Boltzmann equation in r2SCAN, with Cd's mass set to 200.6 predicts that CdGa4As4S (R3m) (temperature: 300, mass of: Cd, mass: 200.6) has a mean lattice thermal conductivity at 300 K by the Boltzmann equation in r2SCAN, with one element's mass changed of 12.94 W/(m K), a lattice thermal conductivity in its best direction at 300 K by the Boltzmann equation in r2SCAN, with one element's mass changed of 16.84 W/(m K), a lattice thermal conductivity in its worst direction at 300 K by the Boltzmann equation in r2SCAN, with one element's mass changed of 5.15 W/(m K), a ratio of the best direction's lattice thermal conductivity to the worst's at 300 K by the Boltzmann equation in r2SCAN, with one element's mass changed of 3.27, a mean lattice thermal conductivity with one isotope of each element at 300 K by the Boltzmann equation in r2SCAN, with one element's mass changed of 13.27 W/(m K) and a mean width of the phonons, as a share of their frequency, at 300 K by the Boltzmann equation in r2SCAN, with one element's mass changed of 0.70 %.

Boltzmann equation in r2SCAN, with W's mass set to 96 gives CaWO4 (I41/a) (temperature: 300, mass of: W, mass: 96.0) a mean lattice thermal conductivity at 300 K by the Boltzmann equation in r2SCAN, with one element's mass changed of 3.16 W/(m K), a lattice thermal conductivity in its best direction at 300 K by the Boltzmann equation in r2SCAN, with one element's mass changed of 3.24 W/(m K), a lattice thermal conductivity in its worst direction at 300 K by the Boltzmann equation in r2SCAN, with one element's mass changed of 3.00 W/(m K), a ratio of the best direction's lattice thermal conductivity to the worst's at 300 K by the Boltzmann equation in r2SCAN, with one element's mass changed of 1.08, a mean lattice thermal conductivity with one isotope of each element at 300 K by the Boltzmann equation in r2SCAN, with one element's mass changed of 3.17 W/(m K) and a mean width of the phonons, as a share of their frequency, at 300 K by the Boltzmann equation in r2SCAN, with one element's mass changed of 2.69 %.

Boltzmann equation in r2SCAN, with Na's mass set to 137 predicts that Na6Hf2O7 (C2/c) (temperature: 300, mass of: Na, mass: 137.0) has a mean lattice thermal conductivity at 300 K by the Boltzmann equation in r2SCAN, with one element's mass changed of 2.44 W/(m K), a lattice thermal conductivity in its best direction at 300 K by the Boltzmann equation in r2SCAN, with one element's mass changed of 2.66 W/(m K), a lattice thermal conductivity in its worst direction at 300 K by the Boltzmann equation in r2SCAN, with one element's mass changed of 2.16 W/(m K), a ratio of the best direction's lattice thermal conductivity to the worst's at 300 K by the Boltzmann equation in r2SCAN, with one element's mass changed of 1.23, a mean lattice thermal conductivity with one isotope of each element at 300 K by the Boltzmann equation in r2SCAN, with one element's mass changed of 2.44 W/(m K) and a mean width of the phonons, as a share of their frequency, at 300 K by the Boltzmann equation in r2SCAN, with one element's mass changed of 2.68 %.

Boltzmann equation in r2SCAN+rVV10, with S's mass set to 79 gives ordered InSe0.75S0.25 (Cm) (temperature: 300, mass of: S, mass: 79.0) a mean lattice thermal conductivity at 300 K by the Boltzmann equation in r2SCAN, with one element's mass changed of 7.76 W/(m K), a lattice thermal conductivity in its best direction at 300 K by the Boltzmann equation in r2SCAN, with one element's mass changed of 11.37 W/(m K), a lattice thermal conductivity in its worst direction at 300 K by the Boltzmann equation in r2SCAN, with one element's mass changed of 1.55 W/(m K), a ratio of the best direction's lattice thermal conductivity to the worst's at 300 K by the Boltzmann equation in r2SCAN, with one element's mass changed of 7.36, a mean lattice thermal conductivity with one isotope of each element at 300 K by the Boltzmann equation in r2SCAN, with one element's mass changed of 7.87 W/(m K) and a mean width of the phonons, as a share of their frequency, at 300 K by the Boltzmann equation in r2SCAN, with one element's mass changed of 0.90 %.

Boltzmann equation in r2SCAN, with Ho's mass set to 16 gives Ho5Pt2Te2 (Cmcm) (temperature: 300, mass of: Ho, mass: 16.0) (remark: without scattering by electrons; metallic, and in good metals electrons carry most of the heat; the lattice part leaves out scattering by electrons, so may be too high) a mean lattice thermal conductivity at 300 K by the Boltzmann equation in r2SCAN, with one element's mass changed of 2.21 W/(m K), a lattice thermal conductivity in its best direction at 300 K by the Boltzmann equation in r2SCAN, with one element's mass changed of 2.86 W/(m K), a lattice thermal conductivity in its worst direction at 300 K by the Boltzmann equation in r2SCAN, with one element's mass changed of 1.75 W/(m K), a ratio of the best direction's lattice thermal conductivity to the worst's at 300 K by the Boltzmann equation in r2SCAN, with one element's mass changed of 1.64, a mean lattice thermal conductivity with one isotope of each element at 300 K by the Boltzmann equation in r2SCAN, with one element's mass changed of 2.22 W/(m K) and a lattice thermal conductivity along a at 300 K by the Boltzmann equation in r2SCAN, with one element's mass changed of 2.86 W/(m K).

Boltzmann equation in r2SCAN, with S's mass set to 128 predicts that NaGd4S5 (Immm) (temperature: 300, mass of: S, mass: 128.0) (remark: without scattering by electrons or spins; metallic, and in good metals electrons carry most of the heat; the lattice part leaves out scattering by electrons, so may be too high) has a mean lattice thermal conductivity at 300 K by the Boltzmann equation in r2SCAN, with one element's mass changed of 11.01 W/(m K), a lattice thermal conductivity in its best direction at 300 K by the Boltzmann equation in r2SCAN, with one element's mass changed of 15.27 W/(m K), a lattice thermal conductivity in its worst direction at 300 K by the Boltzmann equation in r2SCAN, with one element's mass changed of 6.61 W/(m K), a ratio of the best direction's lattice thermal conductivity to the worst's at 300 K by the Boltzmann equation in r2SCAN, with one element's mass changed of 2.31, a mean lattice thermal conductivity with one isotope of each element at 300 K by the Boltzmann equation in r2SCAN, with one element's mass changed of 11.27 W/(m K) and a lattice thermal conductivity along a at 300 K by the Boltzmann equation in r2SCAN, with one element's mass changed of 11.17 W/(m K).

Boltzmann equation in r2SCAN, with Ag's mass set to 197 predicts that GdAgTe2 (P-421m) (temperature: 300, mass of: Ag, mass: 197.0) (remark: without scattering by spins) has a mean lattice thermal conductivity at 300 K by the Boltzmann equation in r2SCAN, with one element's mass changed of 0.76 W/(m K), a lattice thermal conductivity in its best direction at 300 K by the Boltzmann equation in r2SCAN, with one element's mass changed of 0.78 W/(m K), a lattice thermal conductivity in its worst direction at 300 K by the Boltzmann equation in r2SCAN, with one element's mass changed of 0.72 W/(m K), a ratio of the best direction's lattice thermal conductivity to the worst's at 300 K by the Boltzmann equation in r2SCAN, with one element's mass changed of 1.09, a mean lattice thermal conductivity with one isotope of each element at 300 K by the Boltzmann equation in r2SCAN, with one element's mass changed of 0.76 W/(m K) and a lattice thermal conductivity along a at 300 K by the Boltzmann equation in r2SCAN, with one element's mass changed of 0.78 W/(m K).

Boltzmann equation in r2SCAN+rVV10, with In's mass set to 4 predicts that InAl7As8 (F-43m) (temperature: 300, mass of: In, mass: 4.0) has a mean lattice thermal conductivity at 300 K by the Boltzmann equation in r2SCAN, with one element's mass changed of 63.97 W/(m K), a lattice thermal conductivity in its best direction at 300 K by the Boltzmann equation in r2SCAN, with one element's mass changed of 63.97 W/(m K), a lattice thermal conductivity in its worst direction at 300 K by the Boltzmann equation in r2SCAN, with one element's mass changed of 63.97 W/(m K), a ratio of the best direction's lattice thermal conductivity to the worst's at 300 K by the Boltzmann equation in r2SCAN, with one element's mass changed of 1.00, a mean lattice thermal conductivity with one isotope of each element at 300 K by the Boltzmann equation in r2SCAN, with one element's mass changed of 63.97 W/(m K) and a mean width of the phonons, as a share of their frequency, at 300 K by the Boltzmann equation in r2SCAN, with one element's mass changed of 0.28 %.

Boltzmann equation in r2SCAN, with Al's mass set to 69.7 predicts that CuAu-ordered InAlAs2 (P-4m2) (temperature: 300, mass of: Al, mass: 69.7) has a mean lattice thermal conductivity at 300 K by the Boltzmann equation in r2SCAN, with one element's mass changed of 22.20 W/(m K), a lattice thermal conductivity in its best direction at 300 K by the Boltzmann equation in r2SCAN, with one element's mass changed of 23.69 W/(m K), a lattice thermal conductivity in its worst direction at 300 K by the Boltzmann equation in r2SCAN, with one element's mass changed of 19.21 W/(m K), a ratio of the best direction's lattice thermal conductivity to the worst's at 300 K by the Boltzmann equation in r2SCAN, with one element's mass changed of 1.23, a mean lattice thermal conductivity with one isotope of each element at 300 K by the Boltzmann equation in r2SCAN, with one element's mass changed of 22.22 W/(m K) and a mean width of the phonons, as a share of their frequency, at 300 K by the Boltzmann equation in r2SCAN, with one element's mass changed of 0.66 %.

Boltzmann equation in r2SCAN, with Rh's mass set to 58.9 predicts that Sr3Rh(CN)3 (P63/m) (temperature: 300, mass of: Rh, mass: 58.9) has a mean lattice thermal conductivity at 300 K by the Boltzmann equation in r2SCAN, with one element's mass changed of 1.81 W/(m K), a lattice thermal conductivity in its best direction at 300 K by the Boltzmann equation in r2SCAN, with one element's mass changed of 2.55 W/(m K), a lattice thermal conductivity in its worst direction at 300 K by the Boltzmann equation in r2SCAN, with one element's mass changed of 1.43 W/(m K), a ratio of the best direction's lattice thermal conductivity to the worst's at 300 K by the Boltzmann equation in r2SCAN, with one element's mass changed of 1.78, a mean lattice thermal conductivity with one isotope of each element at 300 K by the Boltzmann equation in r2SCAN, with one element's mass changed of 1.81 W/(m K) and a mean width of the phonons, as a share of their frequency, at 300 K by the Boltzmann equation in r2SCAN, with one element's mass changed of 5.10 %.

Boltzmann equation in r2SCAN, with Sm's mass set to 24 gives SmCrB4 (Pbam) (temperature: 300, mass of: Sm, mass: 24.0) (remark: without scattering by electrons or spins; metallic, and in good metals electrons carry most of the heat; the lattice part leaves out scattering by electrons, so may be too high) a mean lattice thermal conductivity at 300 K by the Boltzmann equation in r2SCAN, with one element's mass changed of 41.86 W/(m K), a lattice thermal conductivity in its best direction at 300 K by the Boltzmann equation in r2SCAN, with one element's mass changed of 52.53 W/(m K), a lattice thermal conductivity in its worst direction at 300 K by the Boltzmann equation in r2SCAN, with one element's mass changed of 34.16 W/(m K), a ratio of the best direction's lattice thermal conductivity to the worst's at 300 K by the Boltzmann equation in r2SCAN, with one element's mass changed of 1.54, a mean lattice thermal conductivity with one isotope of each element at 300 K by the Boltzmann equation in r2SCAN, with one element's mass changed of 45.21 W/(m K) and a lattice thermal conductivity along a at 300 K by the Boltzmann equation in r2SCAN, with one element's mass changed of 38.90 W/(m K).

Boltzmann equation in r2SCAN+rVV10, with Hg's mass set to 65.4 gives HgZn2Te3 (Imm2) (temperature: 300, mass of: Hg, mass: 65.4) a mean lattice thermal conductivity at 300 K by the Boltzmann equation in r2SCAN, with one element's mass changed of 3.89 W/(m K), a lattice thermal conductivity in its best direction at 300 K by the Boltzmann equation in r2SCAN, with one element's mass changed of 4.12 W/(m K), a lattice thermal conductivity in its worst direction at 300 K by the Boltzmann equation in r2SCAN, with one element's mass changed of 3.76 W/(m K), a ratio of the best direction's lattice thermal conductivity to the worst's at 300 K by the Boltzmann equation in r2SCAN, with one element's mass changed of 1.10, a mean lattice thermal conductivity with one isotope of each element at 300 K by the Boltzmann equation in r2SCAN, with one element's mass changed of 3.94 W/(m K) and a mean width of the phonons, as a share of their frequency, at 300 K by the Boltzmann equation in r2SCAN, with one element's mass changed of 2.05 %.

Boltzmann equation in r2SCAN+rVV10, with Sn's mass set to 72.6 predicts that Bi4SnTe7 (P-3m1) (temperature: 300, mass of: Sn, mass: 72.6) has a mean lattice thermal conductivity at 300 K by the Boltzmann equation in r2SCAN, with one element's mass changed of 1.32 W/(m K), a lattice thermal conductivity in its best direction at 300 K by the Boltzmann equation in r2SCAN, with one element's mass changed of 1.70 W/(m K), a lattice thermal conductivity in its worst direction at 300 K by the Boltzmann equation in r2SCAN, with one element's mass changed of 0.56 W/(m K), a ratio of the best direction's lattice thermal conductivity to the worst's at 300 K by the Boltzmann equation in r2SCAN, with one element's mass changed of 3.03, a mean lattice thermal conductivity with one isotope of each element at 300 K by the Boltzmann equation in r2SCAN, with one element's mass changed of 1.32 W/(m K) and a mean width of the phonons, as a share of their frequency, at 300 K by the Boltzmann equation in r2SCAN, with one element's mass changed of 2.51 %.

Boltzmann equation in r2SCAN+rVV10, with Cd's mass set to 65.4 gives ordered CdTe0.25Se0.75 (R3m) (temperature: 300, mass of: Cd, mass: 65.4) a mean lattice thermal conductivity at 300 K by the Boltzmann equation in r2SCAN, with one element's mass changed of 4.00 W/(m K), a lattice thermal conductivity in its best direction at 300 K by the Boltzmann equation in r2SCAN, with one element's mass changed of 4.24 W/(m K), a lattice thermal conductivity in its worst direction at 300 K by the Boltzmann equation in r2SCAN, with one element's mass changed of 3.52 W/(m K), a ratio of the best direction's lattice thermal conductivity to the worst's at 300 K by the Boltzmann equation in r2SCAN, with one element's mass changed of 1.20, a mean lattice thermal conductivity with one isotope of each element at 300 K by the Boltzmann equation in r2SCAN, with one element's mass changed of 4.06 W/(m K) and a mean width of the phonons, as a share of their frequency, at 300 K by the Boltzmann equation in r2SCAN, with one element's mass changed of 2.30 %.

Boltzmann equation in r2SCAN+rVV10, with Zn's mass set to 24.3 predicts that Zn3Se2S (Cc) (temperature: 300, grain: 20, mass of: Zn, mass: 24.3) has a mean lattice thermal conductivity at 300 K by the Boltzmann equation in r2SCAN, with one element's mass changed of 18.30 W/(m K), a lattice thermal conductivity in its best direction at 300 K by the Boltzmann equation in r2SCAN, with one element's mass changed of 19.52 W/(m K), a lattice thermal conductivity in its worst direction at 300 K by the Boltzmann equation in r2SCAN, with one element's mass changed of 16.85 W/(m K), a ratio of the best direction's lattice thermal conductivity to the worst's at 300 K by the Boltzmann equation in r2SCAN, with one element's mass changed of 1.16, a mean lattice thermal conductivity with one isotope of each element at 300 K by the Boltzmann equation in r2SCAN, with one element's mass changed of 19.07 W/(m K) and a mean width of the phonons, as a share of their frequency, at 300 K by the Boltzmann equation in r2SCAN, with one element's mass changed of 0.84 %.

Boltzmann equation in r2SCAN, with Ba's mass set to 6 predicts that BaTi4O9 (Pmmn) (temperature: 300, mass of: Ba, mass: 6.0) has a mean lattice thermal conductivity at 300 K by the Boltzmann equation in r2SCAN, with one element's mass changed of 3.40 W/(m K), a lattice thermal conductivity in its best direction at 300 K by the Boltzmann equation in r2SCAN, with one element's mass changed of 4.63 W/(m K), a lattice thermal conductivity in its worst direction at 300 K by the Boltzmann equation in r2SCAN, with one element's mass changed of 2.76 W/(m K), a ratio of the best direction's lattice thermal conductivity to the worst's at 300 K by the Boltzmann equation in r2SCAN, with one element's mass changed of 1.68, a mean lattice thermal conductivity with one isotope of each element at 300 K by the Boltzmann equation in r2SCAN, with one element's mass changed of 3.41 W/(m K) and a mean width of the phonons, as a share of their frequency, at 300 K by the Boltzmann equation in r2SCAN, with one element's mass changed of 4.00 %.

Boltzmann equation in r2SCAN, with Ga's mass set to 114.8 predicts that ordered Ti2Ga0.5Al0.5N (P-6m2) (temperature: 300, mass of: Ga, mass: 114.8) (remark: without scattering by electrons; metallic, and in good metals electrons carry most of the heat; the lattice part leaves out scattering by electrons, so may be too high) has a mean lattice thermal conductivity at 300 K by the Boltzmann equation in r2SCAN, with one element's mass changed of 17.57 W/(m K), a lattice thermal conductivity in its best direction at 300 K by the Boltzmann equation in r2SCAN, with one element's mass changed of 22.67 W/(m K), a lattice thermal conductivity in its worst direction at 300 K by the Boltzmann equation in r2SCAN, with one element's mass changed of 7.37 W/(m K), a ratio of the best direction's lattice thermal conductivity to the worst's at 300 K by the Boltzmann equation in r2SCAN, with one element's mass changed of 3.08, a mean lattice thermal conductivity with one isotope of each element at 300 K by the Boltzmann equation in r2SCAN, with one element's mass changed of 18.57 W/(m K) and a lattice thermal conductivity along a at 300 K by the Boltzmann equation in r2SCAN, with one element's mass changed of 22.67 W/(m K).

Boltzmann equation in r2SCAN+rVV10, with Na's mass set to 6.9 predicts that ilmenite NaSbO3 (R-3) (temperature: 300, mass of: Na, mass: 6.9) has a mean lattice thermal conductivity at 300 K by the Boltzmann equation in r2SCAN, with one element's mass changed of 14.96 W/(m K), a lattice thermal conductivity in its best direction at 300 K by the Boltzmann equation in r2SCAN, with one element's mass changed of 20.17 W/(m K), a lattice thermal conductivity in its worst direction at 300 K by the Boltzmann equation in r2SCAN, with one element's mass changed of 4.55 W/(m K), a ratio of the best direction's lattice thermal conductivity to the worst's at 300 K by the Boltzmann equation in r2SCAN, with one element's mass changed of 4.43, a mean lattice thermal conductivity with one isotope of each element at 300 K by the Boltzmann equation in r2SCAN, with one element's mass changed of 15.05 W/(m K) and a mean width of the phonons, as a share of their frequency, at 300 K by the Boltzmann equation in r2SCAN, with one element's mass changed of 1.28 %.

Boltzmann equation in r2SCAN, with P's mass set to 50.9 predicts that wurtzite-derived Zn2PN3 (temperature: 300, mass of: P, mass: 50.9) has a mean lattice thermal conductivity at 300 K by the Boltzmann equation in r2SCAN, with one element's mass changed of 30.14 W/(m K), a lattice thermal conductivity in its best direction at 300 K by the Boltzmann equation in r2SCAN, with one element's mass changed of 33.05 W/(m K), a lattice thermal conductivity in its worst direction at 300 K by the Boltzmann equation in r2SCAN, with one element's mass changed of 27.63 W/(m K), a ratio of the best direction's lattice thermal conductivity to the worst's at 300 K by the Boltzmann equation in r2SCAN, with one element's mass changed of 1.20, a mean lattice thermal conductivity with one isotope of each element at 300 K by the Boltzmann equation in r2SCAN, with one element's mass changed of 31.35 W/(m K) and a mean width of the phonons, as a share of their frequency, at 300 K by the Boltzmann equation in r2SCAN, with one element's mass changed of 1.17 %.

Boltzmann equation in r2SCAN+rVV10, with In's mass set to 27 gives InSiSe3 (P-31m) (temperature: 300, mass of: In, mass: 27.0) a mean lattice thermal conductivity at 300 K by the Boltzmann equation in r2SCAN, with one element's mass changed of 5.90 W/(m K), a lattice thermal conductivity in its best direction at 300 K by the Boltzmann equation in r2SCAN, with one element's mass changed of 8.00 W/(m K), a lattice thermal conductivity in its worst direction at 300 K by the Boltzmann equation in r2SCAN, with one element's mass changed of 1.72 W/(m K), a ratio of the best direction's lattice thermal conductivity to the worst's at 300 K by the Boltzmann equation in r2SCAN, with one element's mass changed of 4.65, a mean lattice thermal conductivity with one isotope of each element at 300 K by the Boltzmann equation in r2SCAN, with one element's mass changed of 6.05 W/(m K) and a mean width of the phonons, as a share of their frequency, at 300 K by the Boltzmann equation in r2SCAN, with one element's mass changed of 1.88 %.

Boltzmann equation in r2SCAN, with Hg's mass set to 65 gives stannite Cu2HgGeTe4 (I-42m) (temperature: 300, mass of: Hg, mass: 65.0) (remark: without scattering by electrons) a mean lattice thermal conductivity at 300 K by the Boltzmann equation in r2SCAN, with one element's mass changed of 4.53 W/(m K), a lattice thermal conductivity in its best direction at 300 K by the Boltzmann equation in r2SCAN, with one element's mass changed of 4.86 W/(m K), a lattice thermal conductivity in its worst direction at 300 K by the Boltzmann equation in r2SCAN, with one element's mass changed of 3.87 W/(m K), a ratio of the best direction's lattice thermal conductivity to the worst's at 300 K by the Boltzmann equation in r2SCAN, with one element's mass changed of 1.26, a mean lattice thermal conductivity with one isotope of each element at 300 K by the Boltzmann equation in r2SCAN, with one element's mass changed of 4.59 W/(m K) and a lattice thermal conductivity along a at 300 K by the Boltzmann equation in r2SCAN, with one element's mass changed of 4.86 W/(m K).

Boltzmann equation in r2SCAN, with Mg's mass set to 65.4 predicts that MgSb2O6 (P42/mnm) (temperature: 300, mass of: Mg, mass: 65.4) has a mean lattice thermal conductivity at 300 K by the Boltzmann equation in r2SCAN, with one element's mass changed of 31.23 W/(m K), a lattice thermal conductivity in its best direction at 300 K by the Boltzmann equation in r2SCAN, with one element's mass changed of 34.85 W/(m K), a lattice thermal conductivity in its worst direction at 300 K by the Boltzmann equation in r2SCAN, with one element's mass changed of 29.42 W/(m K), a ratio of the best direction's lattice thermal conductivity to the worst's at 300 K by the Boltzmann equation in r2SCAN, with one element's mass changed of 1.18, a mean lattice thermal conductivity with one isotope of each element at 300 K by the Boltzmann equation in r2SCAN, with one element's mass changed of 32.27 W/(m K) and a mean width of the phonons, as a share of their frequency, at 300 K by the Boltzmann equation in r2SCAN, with one element's mass changed of 0.78 %.

Boltzmann equation in r2SCAN, with Ca's mass set to 137.3 gives CaGa4O7 (C2/c) (temperature: 300, mass of: Ca, mass: 137.3) a mean lattice thermal conductivity at 300 K by the Boltzmann equation in r2SCAN, with one element's mass changed of 5.99 W/(m K), a lattice thermal conductivity in its best direction at 300 K by the Boltzmann equation in r2SCAN, with one element's mass changed of 7.67 W/(m K), a lattice thermal conductivity in its worst direction at 300 K by the Boltzmann equation in r2SCAN, with one element's mass changed of 5.00 W/(m K), a ratio of the best direction's lattice thermal conductivity to the worst's at 300 K by the Boltzmann equation in r2SCAN, with one element's mass changed of 1.53, a mean lattice thermal conductivity with one isotope of each element at 300 K by the Boltzmann equation in r2SCAN, with one element's mass changed of 6.03 W/(m K) and a mean width of the phonons, as a share of their frequency, at 300 K by the Boltzmann equation in r2SCAN, with one element's mass changed of 1.30 %.

Boltzmann equation in r2SCAN, with Si's mass set to 89 predicts that ordered Cd0.5Zn0.5SiP2 (I-4) (temperature: 300, grain: 20, mass of: Si, mass: 89.0) has a mean lattice thermal conductivity at 300 K by the Boltzmann equation in r2SCAN, with one element's mass changed of 22.63 W/(m K), a lattice thermal conductivity in its best direction at 300 K by the Boltzmann equation in r2SCAN, with one element's mass changed of 23.04 W/(m K), a lattice thermal conductivity in its worst direction at 300 K by the Boltzmann equation in r2SCAN, with one element's mass changed of 22.42 W/(m K), a ratio of the best direction's lattice thermal conductivity to the worst's at 300 K by the Boltzmann equation in r2SCAN, with one element's mass changed of 1.03, a mean lattice thermal conductivity with one isotope of each element at 300 K by the Boltzmann equation in r2SCAN, with one element's mass changed of 23.75 W/(m K) and a mean width of the phonons, as a share of their frequency, at 300 K by the Boltzmann equation in r2SCAN, with one element's mass changed of 0.72 %.

Boltzmann equation in r2SCAN+rVV10, with Sr's mass set to 300 gives Sr3SbBO3 (P63/mmc) (temperature: 300, mass of: Sr, mass: 300.0) a mean lattice thermal conductivity at 300 K by the Boltzmann equation in r2SCAN, with one element's mass changed of 2.64 W/(m K), a lattice thermal conductivity in its best direction at 300 K by the Boltzmann equation in r2SCAN, with one element's mass changed of 2.78 W/(m K), a lattice thermal conductivity in its worst direction at 300 K by the Boltzmann equation in r2SCAN, with one element's mass changed of 2.37 W/(m K), a ratio of the best direction's lattice thermal conductivity to the worst's at 300 K by the Boltzmann equation in r2SCAN, with one element's mass changed of 1.17, a mean lattice thermal conductivity with one isotope of each element at 300 K by the Boltzmann equation in r2SCAN, with one element's mass changed of 2.75 W/(m K) and a mean width of the phonons, as a share of their frequency, at 300 K by the Boltzmann equation in r2SCAN, with one element's mass changed of 2.20 %.

Boltzmann equation in r2SCAN+rVV10, with Br's mass set to 16 predicts that Ba8P5Br (I-4) (temperature: 300, mass of: Br, mass: 16.0) has a mean lattice thermal conductivity at 300 K by the Boltzmann equation in r2SCAN, with one element's mass changed of 1.37 W/(m K), a lattice thermal conductivity in its best direction at 300 K by the Boltzmann equation in r2SCAN, with one element's mass changed of 1.44 W/(m K), a lattice thermal conductivity in its worst direction at 300 K by the Boltzmann equation in r2SCAN, with one element's mass changed of 1.34 W/(m K), a ratio of the best direction's lattice thermal conductivity to the worst's at 300 K by the Boltzmann equation in r2SCAN, with one element's mass changed of 1.08, a mean lattice thermal conductivity with one isotope of each element at 300 K by the Boltzmann equation in r2SCAN, with one element's mass changed of 1.37 W/(m K) and a mean width of the phonons, as a share of their frequency, at 300 K by the Boltzmann equation in r2SCAN, with one element's mass changed of 3.18 %.

Boltzmann equation in r2SCAN, with Mg's mass set to 55.9 gives karrooite (MgTi2O5) (Cmcm) (temperature: 300, mass of: Mg, mass: 55.9) a mean lattice thermal conductivity at 300 K by the Boltzmann equation in r2SCAN, with one element's mass changed of 8.92 W/(m K), a lattice thermal conductivity in its best direction at 300 K by the Boltzmann equation in r2SCAN, with one element's mass changed of 9.66 W/(m K), a lattice thermal conductivity in its worst direction at 300 K by the Boltzmann equation in r2SCAN, with one element's mass changed of 8.37 W/(m K), a ratio of the best direction's lattice thermal conductivity to the worst's at 300 K by the Boltzmann equation in r2SCAN, with one element's mass changed of 1.15, a mean lattice thermal conductivity with one isotope of each element at 300 K by the Boltzmann equation in r2SCAN, with one element's mass changed of 8.98 W/(m K) and a mean width of the phonons, as a share of their frequency, at 300 K by the Boltzmann equation in r2SCAN, with one element's mass changed of 2.95 %.

Boltzmann equation in r2SCAN, with O's mass set to 4 predicts that thortveitite-type In2Si2O7 (temperature: 300, mass of: O, mass: 4.0) has a mean lattice thermal conductivity at 300 K by the Boltzmann equation in r2SCAN, with one element's mass changed of 17.26 W/(m K), a lattice thermal conductivity in its best direction at 300 K by the Boltzmann equation in r2SCAN, with one element's mass changed of 22.04 W/(m K), a lattice thermal conductivity in its worst direction at 300 K by the Boltzmann equation in r2SCAN, with one element's mass changed of 14.61 W/(m K), a ratio of the best direction's lattice thermal conductivity to the worst's at 300 K by the Boltzmann equation in r2SCAN, with one element's mass changed of 1.51, a mean lattice thermal conductivity with one isotope of each element at 300 K by the Boltzmann equation in r2SCAN, with one element's mass changed of 17.30 W/(m K) and a mean width of the phonons, as a share of their frequency, at 300 K by the Boltzmann equation in r2SCAN, with one element's mass changed of 1.68 %.

Boltzmann equation in r2SCAN, with Se's mass set to 127.6 predicts that ordered CuGaTe0.5Se1.5 (C2) (temperature: 300, mass of: Se, mass: 127.6) has a mean lattice thermal conductivity at 300 K by the Boltzmann equation in r2SCAN, with one element's mass changed of 8.30 W/(m K), a lattice thermal conductivity in its best direction at 300 K by the Boltzmann equation in r2SCAN, with one element's mass changed of 8.73 W/(m K), a lattice thermal conductivity in its worst direction at 300 K by the Boltzmann equation in r2SCAN, with one element's mass changed of 7.89 W/(m K), a ratio of the best direction's lattice thermal conductivity to the worst's at 300 K by the Boltzmann equation in r2SCAN, with one element's mass changed of 1.11, a mean lattice thermal conductivity with one isotope of each element at 300 K by the Boltzmann equation in r2SCAN, with one element's mass changed of 8.46 W/(m K) and a mean width of the phonons, as a share of their frequency, at 300 K by the Boltzmann equation in r2SCAN, with one element's mass changed of 1.40 %.

Boltzmann equation in r2SCAN, with Zr's mass set to 24.3 gives MgZrO3 (R-3) (temperature: 300, mass of: Zr, mass: 24.3) a mean lattice thermal conductivity at 300 K by the Boltzmann equation in r2SCAN, with one element's mass changed of 11.51 W/(m K), a lattice thermal conductivity in its best direction at 300 K by the Boltzmann equation in r2SCAN, with one element's mass changed of 11.72 W/(m K), a lattice thermal conductivity in its worst direction at 300 K by the Boltzmann equation in r2SCAN, with one element's mass changed of 11.08 W/(m K), a ratio of the best direction's lattice thermal conductivity to the worst's at 300 K by the Boltzmann equation in r2SCAN, with one element's mass changed of 1.06, a mean lattice thermal conductivity with one isotope of each element at 300 K by the Boltzmann equation in r2SCAN, with one element's mass changed of 11.63 W/(m K) and a mean width of the phonons, as a share of their frequency, at 300 K by the Boltzmann equation in r2SCAN, with one element's mass changed of 1.59 %.

Boltzmann equation in r2SCAN, with Ca's mass set to 87.6 predicts that CaTeO4 (Pbcn) (temperature: 300, mass of: Ca, mass: 87.6) has a mean lattice thermal conductivity at 300 K by the Boltzmann equation in r2SCAN, with one element's mass changed of 5.00 W/(m K), a lattice thermal conductivity in its best direction at 300 K by the Boltzmann equation in r2SCAN, with one element's mass changed of 6.96 W/(m K), a lattice thermal conductivity in its worst direction at 300 K by the Boltzmann equation in r2SCAN, with one element's mass changed of 3.43 W/(m K), a ratio of the best direction's lattice thermal conductivity to the worst's at 300 K by the Boltzmann equation in r2SCAN, with one element's mass changed of 2.03, a mean lattice thermal conductivity with one isotope of each element at 300 K by the Boltzmann equation in r2SCAN, with one element's mass changed of 5.08 W/(m K) and a mean width of the phonons, as a share of their frequency, at 300 K by the Boltzmann equation in r2SCAN, with one element's mass changed of 1.49 %.

Boltzmann equation in r2SCAN+rVV10, with Si's mass set to 121.8 predicts that PtSiSb (Pbca) (temperature: 300, mass of: Si, mass: 121.8) has a mean lattice thermal conductivity at 300 K by the Boltzmann equation in r2SCAN, with one element's mass changed of 11.33 W/(m K), a lattice thermal conductivity in its best direction at 300 K by the Boltzmann equation in r2SCAN, with one element's mass changed of 13.66 W/(m K), a lattice thermal conductivity in its worst direction at 300 K by the Boltzmann equation in r2SCAN, with one element's mass changed of 9.22 W/(m K), a ratio of the best direction's lattice thermal conductivity to the worst's at 300 K by the Boltzmann equation in r2SCAN, with one element's mass changed of 1.48, a mean lattice thermal conductivity with one isotope of each element at 300 K by the Boltzmann equation in r2SCAN, with one element's mass changed of 11.47 W/(m K) and a mean width of the phonons, as a share of their frequency, at 300 K by the Boltzmann equation in r2SCAN, with one element's mass changed of 0.33 %.